Calculated properties

formula	symmetry	system	method	remark	result
cubic CdSc2O4	Fd-3m	put: acceptor, on: cation, density: 19, kelvin: 700, level: hse06-edges	py-sc-fermi, on r2SCAN's energies with HSE06's band edges	or less	common logarithm of the number of mobile holes per cubic centimetre at 700 K 8.2
wolframite-type MgWO4	P2/c	put: Na, on: Mg, density: 19, kelvin: 700, level: hse06-edges	py-sc-fermi, on r2SCAN's energies with HSE06's band edges	-	common logarithm of the number of mobile holes per cubic centimetre at 700 K 7.2; Fermi level relative to the VBM at 700 K 1.96 eV
cubic BaZrO3	Pm-3m	put: K, on: Ba, density: 19, kelvin: 700, level: hse06-edges	py-sc-fermi, on r2SCAN's energies with HSE06's band edges	-	common logarithm of the number of mobile holes per cubic centimetre at 700 K 14.0; Fermi level relative to the VBM at 700 K 1.00 eV
orthorhombic CaTiO3	Pnma	put: acceptor, on: cation, density: 19, kelvin: 700, level: r2scan	py-sc-fermi, on r2SCAN's energies and band edges	-	common logarithm of the number of mobile holes per cubic centimetre at 700 K 15.1; Fermi level relative to the VBM at 700 K 0.87 eV